Calculated properties

AlGa2N2As in Imm2, orthorhombic, Mg incorporated on the Al sublattice, 1 out of 5 by HISS → density of states within about 0.4 eV of the Fermi energy 0.075 states/eV per atom
Ta2PtS2Se4, P incorporated on the Se sublattice (3-fold site) in a sheet, x_P = 25% by r²SCAN+rVV10 (remark: doubtful) → work function 5.7 eV
MgCa5(110) surface in P4/mmm, tetragonal, 8.4 Å thick film by r2SCAN → surface energy σ 0.5 J m⁻²
chalcopyrite CdSnAs2 in I-42d by r2SCAN → ΔHf -0.2 eV per atom [experiment: formation enthalpy -60.7 kJ/mol]
Co5Mo(10-10) surface in P-62m, hexagonal, 7.5 Å thick film by r²SCAN+rVV10 → work function 4.6 eV
CrRuO4 in Cmmm, orthorhombic by r2SCAN → mean atomic volume 10 Å^3/atom
GaP (gallium(III) phosphide) in P4_2/mnm, tetragonal, (001)-oriented surface, 5.8 Å thick film by HSE12 → calculated VBM–CBM gap 1.5 eV [experiment: bulk GaP (zincblende, F-43m): band gap 2.25 eV (300 K)]
Al4NiPt2(10-10) surface in R-3m, rhombohedral, 6.0 Å thick film by HSE06 → density of states within about 0.2 eV of the Fermi energy 0.296 states/eV per atom
SrPb2F6 in Immm, (001) surface, 12.4 Å film by r²SCAN+rVV10 → ionisation energy 6.5 eV
NiY2As2(11-20) surface in P6_3/mmc, hexagonal, 8.1 Å thick film by HSE03 → calculated VBM–CBM gap 0.4 eV
Al2PtSrSi in I4mm, tetragonal by r2SCAN → cell length a 4.228 angstrom, cell parameter along the c axis 10.98 angstrom, D_calc 6.170 g/cm3, average nearest-neighbour interatomic distance 2.634 angstrom, minimum interatomic distance 2.499 angstrom
LiCs2Sb in Cmcm, orthorhombic by PET-MAD-S 1.6+D3(BJ) (machine-learned potential) → ΔHf -0.6 eV per atom